Simulation summary

Ni7Rh (#225) by r²SCAN → Debye temperature ΘD from the average sound velocity 498.9 K
CCoIrMgRu (#47) by GGA-PBEsol → Debye temperature ΘD from the average sound velocity 524.0 K